Task: estimate the r²SCAN+U result for inverse spinel NiAl2O4 (space group No. 91).
Answer: bulk modulus divided by modulus of rigidity 1.89, v_l 9.27 km s⁻¹, sound velocity v_T (shear mode) 5.17 km s⁻¹, mean acoustic wave velocity 5.75 km s⁻¹, θ_D 815 K and κ_L,min 2.5 W m⁻¹ K⁻¹

Q: What does DFT-r2SCAN give for Hf4CuZn3 (space group No. 123)?
A: The Hf–Cu nearest-neighbor distance is 2.80 Å and the Hf–Zn nearest-neighbor distance is 2.84 Å.

Q: What does r²SCAN+SOC give for Ra2HgSn (space group Fm-3m)?
A: The hole-band spin splitting is 0.00 meV, the valence-band linear Rashba/Dresselhaus spin-splitting coefficient is 0.00 eV Å, the spin-orbit-induced spin splitting in the conduction band is 0.00 meV and the conduction-band spin-splitting coefficient α is 0.00 eV Å.

Task: estimate the DFT-r2SCAN result for V2RhAu (space group No. 123).
Answer: (ρλ)_max (worst transport axis) 10.5 ×10⁻¹⁶ Ω m²

Q: What does DFT-r2SCAN give for LaPd2Au3 (space group No. 44)?
A: The average Bader charge of La is 1.71 e, the average Bader charge of Pd is -0.26 e and the average Bader charge of Au is -0.40 e.

Q: What does DFT-r2SCAN give for LaPt2GaSi (space group No. 129)?
A: The DOS at the Fermi level (SOC included) is 0.56 per eV per atom.

Task: estimate the r²SCAN+rVV10 result for In2PaI4Cl2 (space group C2/m).
Answer: electron effective mass along [010] 2.8 m_e, electron mass 9° off the [10−1] direction 6.4 m_e and electron mass 29° off the [101] direction 14 m_e

Task: estimate the DFT-r2SCAN result for K3Ti2TaO8 (space group No. 164).
Answer: valence-band hole effective mass within the ab plane 2.4 m_e and hole mass parallel to the c-axis 2.6 m_e

Q: What does DFT-r2SCAN give for LaIrCN (space group No. 129)?
A: The EFG tensor eigenvalue V_zz for N is 1.95 ×10²¹ V/m², the quadrupole asymmetry parameter for nitrogen is 0.00, the N NQCC (absolute value) is 0.966 MHz and the max. NQR freq. (N) is 0.725 MHz.

Q: What does r²SCAN shifted to the HSE06 gap give for Sr2PtTeO6 (space group No. 12)?
A: The index of refraction at 11° to the a-axis for a wavelength of 589 nm is 2.04, the n_b(589 nm) is 2.09 and the n (λ = 589 nm, E at 29° to c) is 2.14.

Q: What does DFT-r2SCAN give for Cm3Re2O10 (space group C2/m)?
A: The Cm spin moment magnitude (with SOC) is 6.23 Bohr magnetons and the size of the spin moment per rhenium atom with spin-orbit interaction included is 0.16 Bohr magnetons.

Q: What does DFT-r2SCAN give for Ti3Fe2Sn3 (space group No. 189)?
A: The magnetization M is 0.0 μB per atom.

Q: What does DFT-r2SCAN give for LiIn (space group Fd-3m)?
A: The interband imaginary permittivity ε″ at 3 eV is 25 and the interband imaginary permittivity ε″ at 5 eV is 2.4.

Task: estimate the r²SCAN+U result for Eu2FeSbO7 (space group No. 74).
Answer: E above hull 0.0 meV per atom, crystal density 7.11 g/cm3 and ΔE_f with SOC -2.509 eV per atom

Task: estimate the r²SCAN+rVV10 result for KSb5S8 (space group No. 7).
Answer: energy offset between the first and second valence bands 0.00 eV

Task: estimate the DFT-r2SCAN result for Pd2Ag4Au3 (space group C2/m).
Answer: reflectivity at 450 nm 53 %, reflectivity at 550 nm 58 %, reflectivity at 633 nm 63 % and reflectivity at 650 nm 65 %

Q: What does DFT-r2SCAN give for CaMg2Pd2Sn2 (space group No. 166)?
A: The perceptual lightness L* is 70, the a* (CIELAB colour) is 18, the CIELAB b* is 18 and the colour coordinate C* (CIELAB) is 26.

Task: estimate the r²SCAN+U result for Sr4TaVO8 (space group No. 65).
Answer: electron DOS effective mass 3.3 m_e, effective density of states in the conduction band at room temperature 1.5e+20 per cm³, spacing of the two lowest conduction bands in the spin channel of the CBM 0.85 eV, hole effective mass m_p* 19 m_e, valence band DOS mass 14 m_e and valence-band effective DOS at room temperature 1.4e+21 per cm³

Task: estimate the DFT-r2SCAN result for CaNiIn5 (space group No. 123).
Answer: stiffness matrix element C11 107 GPa, stiffness matrix element C12 34.2 GPa, stiffness matrix element C13 36.0 GPa, stiffness matrix element C33 97.6 GPa, stiffness matrix element C44 20.0 GPa and stiffness matrix element C66 34.8 GPa

Q: What does DFT-r2SCAN give for Ca2Cu2Si3 (space group No. 63)?
A: The D(E_F) is 0.28 per eV per atom.

Q: What does r²SCAN+U give for Ba4LaCrTi4O15 (space group No. 65)?
A: The slope of E_g versus pressure is -12.1 meV/GPa, the calculated ∂E_g/∂(ln V) is 2.21 eV, the d(log moment)/d(log volume) is 0.23 and the K is 182 GPa.

Task: estimate the DFT-r2SCAN result for EuCuP (space group No. 194).
Answer: Eu 5d electron count per atom (filled states) 1.7, Eu 4f electron count per atom (filled states) 6.8, band center ε_4f − E_F of occupied Eu states -0.33 eV, Cu 3d electron count per atom (filled states) 9.7, band center ε_3d − E_F of occupied Cu states -3.54 eV and P 3p electron count per atom (filled states) 4.0

Task: estimate the DFT-r2SCAN result for PrAu2Si2 (space group I4/mmm).
Answer: interband imaginary permittivity ε″ at 3 eV 18 and interband imaginary permittivity ε″ at 5 eV 6.6

Task: estimate the DFT-r2SCAN result for Zr2PdPtCu2Al2 (space group P-4m2).
Answer: unscreened plasma frequency 3.30 eV, rms band velocity at the Fermi level 4.22 ×10⁵ m/s, ρ_0λ product 20.3 ×10⁻¹⁶ Ω m², plasma frequency along the direction where it is lowest 3.24 eV, maximum Drude plasma frequency 3.33 eV and electrical resistivity times electron mean free path (ρ·λ) for transport along the best axis 19.7 ×10⁻¹⁶ Ω m²

Q: What does r²SCAN+rVV10 give for Cs4H2BrF (space group No. 74)?
A: The energy offset between the first and second valence bands is 0.00 eV.

Q: What does r²SCAN+rVV10 give for orthorhombic MgC2O4·2H2O?
A: The average Bader volume per Mg atom is 4.6 Å^3, the average Bader volume per H atom is 1.8 Å^3, the average Bader volume per C atom is 5.5 Å^3 and the average Bader volume per O atom is 17.2 Å^3.

Q: What does r²SCAN+rVV10 give for C8H9F8N4NiP (space group No. 129)?
A: The formation energy per atom is -0.9 eV per atom.

Task: estimate the r²SCAN+rVV10 result for LaYTeS (space group No. 160).
Answer: unscreened plasma frequency 1.04 eV, rms band velocity at the Fermi level 2.90 ×10⁵ m/s, ρ_0λ product 143 ×10⁻¹⁶ Ω m², plasma frequency along the direction where it is lowest 0.83 eV, maximum Drude plasma frequency 1.14 eV and electrical resistivity times electron mean free path (ρ·λ) for transport along the best axis 126 ×10⁻¹⁶ Ω m²

Task: estimate the DFT-r2SCAN result for Ba2PbF8 (space group No. 8).
Answer: electron DOS effective mass 1.2 m_e, effective density of states in the conduction band at room temperature 3.1e+19 per cm³, hole effective mass m_p* 24 m_e, valence band DOS mass 25 m_e, valence-band effective DOS at room temperature 3.1e+21 per cm³ and energy offset between the first and second valence bands 0.00 eV

Q: What does r²SCAN+U give for ThU8O18 (space group No. 2)?
A: The EFG tensor eigenvalue V_zz for Th is 11.9 ×10²¹ V/m², the quadrupole asymmetry parameter for thorium is 0.66, the Th NQCC (absolute value) is 897 MHz and the max. NQR freq. (Th) is 251 MHz.

Q: What does r²SCAN+rVV10 give for RbInCl2F2 (space group No. 123)?
A: The V/N is 24 Å³ per atom.

Task: estimate the DFT-r2SCAN result for Ba2GeN2 (space group No. 64).
Answer: Ba 5p electron count per atom (filled states) 5.9, band center ε_5p − E_F of occupied Ba states -13.07 eV, Ge 4s electron count per atom (filled states) 1.4, band center ε_4s − E_F of occupied Ge states -8.43 eV, Ge 4p electron count per atom (filled states) 2.0 and band center ε_4p − E_F of occupied Ge states -2.99 eV